Simulation summary

Q: What does r2SCAN on HSE06 geometries give for Te on O's site in bixbyite In2O3 (Ia-3) (charge +1, spin 1/2, about C1 symmetry, nucleus: Te with 1 O at 2.25 Å and 4 In at 2.55 to 3.06 Å, part of the defect and with the most spin) (remark: this charge is never the stable one; the isotropic part lacks core polarization; in a test radical the isotropic part was over 25% off the all-electron value)?
A: The ¹²⁵Te isotropic hyperfine coupling constant A_iso is -1439 MHz and the anisotropic ¹²⁵Te hyperfine constant b (A∥ = a + 2b) is -381 MHz.

Task: estimate the PBEsol on HSE06 geometries result for Te at the O position in baddeleyite-type hafnium oxide (charge -1, spin 1/2, on the O site with 3 Hf at a mean 2.08 Å, about C1 symmetry, nucleus: Te with 4 Hf at 2.58 to 2.91 Å and 4 O at 2.68 to 2.95 Å, part of the defect, 2.58 Å from the atom with the most spin) (remark: the isotropic part lacks core polarization; in a test radical the isotropic part was over 25% off the all-electron value).
Answer: ¹²⁵Te isotropic hyperfine coupling constant A_iso 58.9 MHz and anisotropic ¹²⁵Te hyperfine constant b (A∥ = a + 2b) 3.72 MHz

Task: estimate the PBEsol on HSE06 geometries result for Te on O's site in alpha-quartz SiO2 (P3221) (charge +1, spin 1/2, about C1 symmetry, nucleus: Te with 2 Si at 2.45 to 2.47 Å, part of the defect and with the most spin) (remark: the isotropic part lacks core polarization; in a test radical the isotropic part was over 25% off the all-electron value).
Answer: ¹²⁵Te isotropic hyperfine coupling constant A_iso 417 MHz and anisotropic ¹²⁵Te hyperfine constant b (A∥ = a + 2b) -973 MHz